Calculated properties

RPBE on rescaled rev-vdW-DF2 geometries predicts that iodine replacing one silicon atom 4.6 Å beneath the C54-phase TiSi$_2$(131) surface terminated by silicon and titanium (crystal axes a, b, c in order of increasing length) (remark: the same calculation in rev-vdW-DF2 missed its lab check on pure metals) has a substitution energy (I taken from gaseous HI minus ½ H2, Si returned to solid Si) of 2.79 eV.